Computed values

- unsupported 5-cation-layer HfO₂ (101) slab cleaved from the tetragonal P42/nmc phase, O exchanged for NH on both surfaces at 2 per 45 Å² each, indexed to lattice parameters 3.6, 3.6 and 5.2 Å: r2SCAN on r2SCAN+rVV10 geometries (remark: not checked against measurements) polymorph energy of the bulk from which the slab was cut, measured from the monoclinic (P21/c) bulk 147.5 meV per cation
- Si(111) with a single bromine atom chemisorbed on each first-layer silicon atom, etch step (*Si)3SiBr + H2O(g) → (*Si)2SiBr(OH) + *SiH (H2O breaking the Si-Si back bond), simulation cell of 1.15 nm²: transition-state theory on rev-vdW-DF2//r2SCAN+rVV10 (remark: r2SCAN+rVV10 missed its lab check on barriers; a higher saddle may lie on the way) log10 of the reaction rate per free site in s⁻¹ from the gas phase at 1 Torr and 25 °C -39.8, log10 of the reaction rate per free site in s⁻¹ from the gas phase at 1 Torr and 250 °C -21.9, log10 of the reaction rate per free site in s⁻¹ from the gas phase at 1 Torr and 600 °C -12.3
- reaction MoF₅(g) + 5/2 CH₃CH(CH₃)OH(g) → Mo(s) + 5/2 CH₃C(CH₃)O(g) + 5 HF(g), per Mo atom deposited: rev-vdW-DF2 (remark: this method missed its lab check, putting depositions too far uphill) electronic reaction energy ΔE_r 2.46 eV, Gibbs reaction energy at 200 °C, all gases at 1 bar each -0.53 eV, Gibbs reaction energy at 300 °C, all gases at 1 bar each -1.09 eV, Gibbs reaction energy at 400 °C, all gases at 1 bar each -1.66 eV
- amorphous 2:1:2 indium-gallium-zinc oxide, Zn atom (bonded to 4 O; 3.80 Å from the defect) at an O vacancy (charge 0; the missing O was bonded to 3 In and 1 Ga; nearest metals Ga at 1.8 Å, In at 2.0 Å, In at 2.4 Å, In at 2.5 Å and Ga at 3.5 Å): r2SCAN (remark: such values missed their lab check; a learned potential made the glass) C_Q (e²qQ/h) of ⁶⁷Zn 24.3 MHz, electric-field-gradient (EFG) asymmetry η 0.10
- 4H-CSi, carbon divacancy, 4H polytype, charge +1, spin 1/2, on the hexagonal site of C and the quasi-cubic site of C, about Cs symmetry, nucleus: Si with 2 C at 2.02 to 2.03 Å and 3 Si at 2.38 to 2.64 Å, 2.62 Å from the atom with the most spin: r2SCAN on HSE06 geometries spin density integrated over the atom's Voronoi cell 0.096 electrons
- amorphous InGaZnO4 of low density (5.24 g/cm³), In atom (neighbours O at 2.11, 2.12, 2.14, 2.17 and 2.18 Å; nearest metal Zn at 3.02 Å; 3.35 Å from the defect) at interstitial H (charge 0; as H on metal; nearest metals Zn at 1.7 Å, Zn at 2.3 Å, Zn at 2.9 Å, Ga at 3.1 Å and In at 3.4 Å): r2SCAN (remark: a learned potential made the glass; this method's Ga and In couplings were 30 to 70% too small in two measured radicals; the isotropic part lacks core polarization; this form is never the stable one in HSE06) ¹¹⁵In isotropic hyperfine coupling constant -26.7 MHz, principal value of A(¹¹⁵In) with the smallest magnitude -26.0 MHz, intermediate-magnitude principal value of the ¹¹⁵In hyperfine tensor -26.4 MHz, A_max(¹¹⁵In) (hyperfine principal value of largest magnitude) -27.6 MHz
- bare Pt(111), acetic acid adsorbed, 1.07 nm² cell: r2SCAN+rVV10 (remark: its electronic state is in doubt) d_min(O_molecule–Pt_surface) 2.16 Å, percentage elongation of the most stretched O-H bond of the adsorbate 3 %, net charge of the adsorbed molecule by Bader charge analysis 0.08 e
- β-Si₃N₄(0001) with 6.0 surface NH₂ and 6.0 surface NH species per square nanometre, reaction N-HfCl2(NH2)* + NH3 → N-HfCl(NH2)2* + HCl (co-reactant's ligand exchange; following N-H* + HfCl4 → N-HfCl3* + HCl and then N-HfCl3* + NH3 → N-HfCl2(NH2)* + HCl; the grafted Hf is bonded to one N and three NH2 of the surface), A = 1.50 nm² per surface cell: transition-state theory on HSE06-D3(BJ)//r2SCAN+rVV10 (remark: r2SCAN+rVV10 missed its lab check on barriers; the products lie above the transition state) lg(k/s⁻¹), intermediate → TS, at 300 °C 3.0, lg(k/s⁻¹), intermediate → TS, at 400 °C 4.4
- quartz (O₂Si) [P3₂21, no. 154], interstitial iridium, total magnetic moment 1 μB for q = +2 and 2 μB for q = +1, metastable configuration at q = +1: HISS (remark: a lower electronic state was found; such values missed their lab check) Franck–Condon shift d_FC in charge state +2, from the geometry of charge state +1 1.62 eV, Huang-Rhys parameter for charge state +2, from the relaxed geometry of charge state +1 56, effective harmonic phonon energy of the q = +2 potential energy curve in the +2/+1 configuration coordinate diagram 24 meV, Franck–Condon shift d_FC in charge state +1, from the geometry of charge state +2 2.07 eV, Huang-Rhys parameter for charge state +1, from the relaxed geometry of charge state +2 100, effective harmonic phonon energy of the q = +1 potential energy curve in the +2/+1 configuration coordinate diagram 17 meV
- the gas-phase reaction ZrBr4 + H2S → ZrBr3(SH) + HBr: CCSD(T)//PBE0-D3(BJ) (remark: not checked against measurements) ΔH_rxn at 298 K 65.5 kJ mol⁻¹
- Sn-doped InAs (F-43m, 6.6×10²⁰ cm⁻³, 3.7% of In sites substituted), regular array of uncharged dopant atoms, r2SCAN+rVV10-optimized cell of the undoped host, spin-orbit effects omitted: r2SCAN (remark: not checked against measurements; the band is ill-defined at some k-points) doped-to-undoped band velocity ratio at the Fermi surface, corrected for supercell band folding 1, band-unfolding weight on the Fermi surface 89 %, site-projected band weight on Sn (Fermi surface) 4.4 %, wavefunction weight of the undoped band on the replaced atom at k_F 2.5 %
- Si₂Ta [P6₂22, no. 180], gold diffusion by exchange with a vacancy, substitutional on the Si site, paired with a Si vacancy, chemical potentials limited by the elemental phases or spontaneous vacancy formation, competing compounds neglected: optB86b-vdW on r2SCAN geometries (remark: the same calculation in r2SCAN missed its lab check; diffusion in real samples may be far faster) Q with thermal equilibrium vacancies (Ta-rich limit) 2.10 eV, Q with thermal equilibrium vacancies (Si-rich limit) 2.78 eV
- clean W(110), O atom (in C5MoO5; bonded to C; one of 3 alike) of the adsorbed product of the step Mo(CO)6 → Mo(CO)5* + CO*, 0.88 nm⁻² coverage: PBEsol ΔSCF on r2SCAN+rVV10 geometries (remark: not checked against measurements; the product may have lower forms; a charge-transfer final state, so the main line may lie higher) O 1s XPS chemical shift (work function of the adsorbate-free surface added) from O bound to C in gas-phase molybdenum hexacarbonyl -2.43 eV
- reaction Hf(N(CH3)2)3N* → Hf(N(CH3)2)2N* + N(CH3)2* on Hf/N-terminated HfN(100): harmonic transition-state theory on RPBE//rev-vdW-DF2 (remark: the program warned about an electronic state) 200 °C forward rate constant, log10(k/s⁻¹) 2.1, 300 °C forward rate constant, log10(k/s⁻¹) 4.0, 400 °C forward rate constant, log10(k/s⁻¹) 5.4, log10 of the backward rate constant in site⁻¹ s⁻¹ at 300 °C and unit coverages 6.3
- OZn [P6₃mc, no. 186], silver on the zinc site at the (101̄0) inversion domain boundary (IDB*), defect charge of -1: r2SCAN Bader charge on Ag at the site closest to the fault plane 0.54 e, nearest-neighbour distance of Ag at the site closest to the fault plane 2.207 Å, QTAIM charge of Ag at a site remote from the fault 0.55 e, shortest bond length of Ag in the bulk-like region away from the fault 2.284 Å
- the reaction CH3NC(CH3)NC* + O* → CH2NC(CH3)NC* + OH* on Ru(10-15): rev-vdW-DF2 TS C···H distance (bond cleavage) 1.42 Å, length of the forming H-O bond in the transition state 1.26 Å, TS imaginary mode frequency with a frozen slab (absolute value) 1455 cm⁻¹, net charge on the adsorbate at the saddle point (Bader partitioning) -1.59 e, ZPE correction to the forward barrier -0.17 eV